Calculated properties

With ωB97M-V on a saddle from the learned potential OrbMol-v2, we obtain for the gas-phase ligand exchange Al(C2H5)2(CH3) + Zn(C2H5)2 → Al(C2H5)3 + Zn(C2H5)(CH3) (remark: not checked against measurements; DFT didn't confirm this saddle) a singlet transition-state energy without ZPE relative to the free reactants of -61.6 kJ/mol.
Calculations on the oxidative addition reaction MoI$_{4}$ + H$_{2}$O → MoH(OH)I$_{4}$ in the gas phase with r2SCAN-D4 on a saddle from the learned potential OrbMol-v2 (remark: not checked against measurements; DFT didn't confirm this saddle) yield a singlet transition-state energy without ZPE relative to the free reactants of 174.2 kJ/mol.
With PBE0-D3(BJ) on a saddle from the learned potential OrbMol-v2, we obtain for the gas-phase protolysis TiCpCl3 + N2H4 → Ti(NH2NH)CpCl2 + HCl (remark: not checked against measurements; DFT didn't confirm this saddle) an E$_{el}$(TS) − E$_{el}$(separated reactants) for singlet step 2 of 2 of -16.2 kJ/mol.
Calculations on the gas-phase protolysis TaH3Cp2 + HI → TaH3CpI + CpH with PBE0-D3(BJ) on a saddle from the learned potential OrbMol-v2 (remark: not checked against measurements; DFT didn't confirm this saddle) yield an E$_{el}$(TS) − E$_{el}$(separated reactants) for singlet step 1 of 2 of 88.0 kJ/mol and an E$_{el}$(TS) − E$_{el}$(separated reactants) for singlet step 2 of 2 of 128.9 kJ/mol.
Calculations on the gas-phase protolysis Co(EtCp)2 + HCl → Co(EtCp)Cl + EtCpH (EtCpH: 1-ethylcyclopentadiene) with PW6B95-D3(BJ) on a saddle from the learned potential OrbMol-v2 (remark: not checked against measurements; DFT didn't confirm this saddle) yield a transition-state electronic energy relative to the separated reactants (doublet path, step 1 of 2) of 58.7 kJ/mol.
With r2SCAN-D4 on a saddle from the learned potential OrbMol-v2, we obtain for the bimolecular gas-phase abstraction step F + Al(CH$_{3}$)$_{3}$ → Al(CH$_{2}$)(CH$_{3}$)$_{2}$ + HF (remark: not checked against measurements; DFT didn't confirm this saddle) an electronic energy of the doublet transition state relative to the separated reactants of -205.4 kJ/mol.
Calculations on the gas-phase abstraction MoCp2Cl2 + SiH3 → MoCp2Cl + SiH3Cl with r2SCAN-D4 on a saddle from the learned potential OrbMol-v2 (remark: not checked against measurements; DFT didn't confirm this saddle) yield an electronic energy of the doublet transition state relative to the separated reactants of 9.6 kJ/mol.
Calculations on the gas-phase protolysis Ir(cod)Cp + HCl → Ir(cod)Cl + CpH (cod: 1,5-cyclooctadiene) with PBE0-D3(BJ) on a saddle from the learned potential OrbMol-v2 (remark: not checked against measurements; DFT didn't confirm this saddle) yield a singlet transition-state energy without ZPE relative to the free reactants of 74.5 kJ/mol.